{"compound": "Al1 Co2 Sb1 Ta2", "space_group": "I4̄2d", "system": "(110) slab, film thickness 6.1 Å", "method": "PBEsol", "work function [eV]": 4.4}
{"compound": "As5 P1 Sc6", "space_group": "C2/m", "system": "(010) slab, film thickness 5.7 Å", "method": "r²SCAN+D3(BJ)", "work function [eV]": 4.3}
{"compound": "N5 Nb4", "space_group": "I4/m", "system": "(110) slab, film thickness 14.5 Å", "method": "r2SCAN", "work function [eV]": 3.4}
{"compound": "Ag3 La4 Sn1", "space_group": "I4/mmm", "system": "(100) slab, film thickness 5.4 Å", "method": "r2SCAN", "work function [eV]": 2.8}
{"compound": "Mo2 N4 Nb1 Ti1", "space_group": "P6̄m2", "system": "(112̄0) slab, film thickness 7.1 Å", "method": "BEEF-vdW", "work function [eV]": 4.0}
{"compound": "HfCoSi2", "space_group": "Cmcm", "system": "(001) surface, 7.8 Å film", "method": "PBEsol", "work function [eV]": 4.4}
{"compound": "Ag2 Au3 Zn2", "space_group": "C2/m", "system": "(001) slab, film thickness 6.3 Å", "method": "r2SCAN", "remark": "doubtful", "work function [eV]": 4.8}
{"compound": "Au5 Ge1 Zn4", "space_group": "P4/mmm", "system": "(110) slab, film thickness 9.1 Å", "method": "HSE06", "work function [eV]": 4.7}
{"compound": "Cl2 O2 Os1", "system": "2D sheet", "method": "PBEsol+SOC", "work function [eV]": 6.9}
{"compound": "Al1 O1 Zr6", "space_group": "R3̄", "system": "(112̄0) slab, film thickness 8.4 Å", "method": "HSE06", "work function [eV]": 3.6}
{"compound": "Ca2 Pd3", "space_group": "Cmce", "system": "(110) slab, film thickness 9.4 Å", "method": "r2SCAN", "work function [eV]": 3.5}
{"compound": "Pd1 Ta1 Zn2", "space_group": "P4/mmm", "system": "(110) slab, film thickness 8.1 Å", "method": "r2SCAN", "work function [eV]": 4.5}
{"compound": "Mg2PdAl", "space_group": "P63/mmc", "system": "(0001) surface, 17.2 Å film", "method": "BLYP", "work function [eV]": 2.7}
{"compound": "Ge2 Pb1 Sr2", "space_group": "Cmmm", "system": "(100) slab, film thickness 8.1 Å", "method": "HSE06", "work function [eV]": 3.2}
{"compound": "Cu1 Pt5", "space_group": "C2/m", "system": "(110) slab, film thickness 10.7 Å", "method": "r²SCAN+SOC", "work function [eV]": 5.2}
{"compound": "Sn1 Te3", "space_group": "P4/nmm", "system": "(100) slab, film thickness 6.6 Å", "method": "PBEsol", "work function [eV]": 4.6}
{"compound": "Mn3Zn2Ga2", "space_group": "C2/m", "system": "(100) surface, 13.4 Å film", "method": "LDA", "work function [eV]": 4.4}
{"compound": "Co2 P2 Zr1", "space_group": "I4/mmm", "system": "(100) slab, film thickness 7.3 Å", "method": "LDA", "work function [eV]": 4.5}
{"compound": "Al1 V3 W2", "space_group": "P4/mmm", "system": "(101) slab, film thickness 11.7 Å", "method": "HISS", "work function [eV]": 3.7}
{"compound": "Ti5WMn4", "space_group": "P4/mmm", "system": "(110) surface, 6.3 Å film", "method": "r2SCAN", "remark": "doubtful", "work function [eV]": 4.5}
{"compound": "Fe1 Mn1 Ti2", "space_group": "P4/mmm", "system": "(110) slab, film thickness 8.3 Å", "method": "PBEsol", "work function [eV]": 4.6}
{"compound": "BaPdInGa", "space_group": "R3m", "system": "(11-20) surface, 6.7 Å film", "method": "PBEsol", "work function [eV]": 3.1}
{"compound": "CaPdAgSi2", "space_group": "I-4m2", "system": "(100) surface, 4.2 Å film", "method": "r2SCAN", "work function [eV]": 3.6}
{"compound": "Te", "space_group": "Pm3̄m", "system": "(111) slab, film thickness 9.1 Å", "method": "MS2", "work function [eV]": 4.6, "measured": "Te (A8, P3121): work function = 4.76 eV (photoelectric)"}
{"compound": "La1 Sr2 Te3", "system": "thin film exposing the (112̄0) face, ~9 Å slab cut parallel to the {110} planes of the cubic parent structure", "method": "HISS+SOC", "remark": "doubtful: this k-mesh is coarse for a metal", "work function [eV]": 2.7}
{"compound": "LaRhP", "space_group": "P63/mmc", "system": "(11-20) surface, 4.1 Å film", "method": "MS1", "work function [eV]": 3.4}
{"compound": "Pd4 Si1", "system": "thin film exposing the (101) face, film thickness ~9 Å", "method": "r2SCAN", "work function [eV]": 4.8}
{"compound": "Au1 Ir1 Sr4", "space_group": "P4/mmm", "system": "(101) slab, film thickness 16.9 Å", "method": "r²SCAN+SOC", "work function [eV]": 2.6}
{"compound": "Mo3 Nb1 S4 Se4", "system": "2D sheet", "method": "r2SCAN", "work function [eV]": 5.8}
{"compound": "ordered TiNiGe₀.₅Si₀.₅", "space_group": "Pmc2₁", "system": "(010) slab, film thickness 21.1 Å", "method": "HSE06", "work function [eV]": 3.9}
{"compound": "Fe1 Ir2 Mg1", "space_group": "Fm3̄m", "system": "(110) slab, film thickness 8.5 Å", "method": "HSE06", "remark": "doubtful", "work function [eV]": 4.3}
{"compound": "Au2 Sb1 Sn2", "space_group": "Cmc2₁", "system": "(010) slab, film thickness 6.3 Å", "method": "HSE12s", "work function [eV]": 4.3}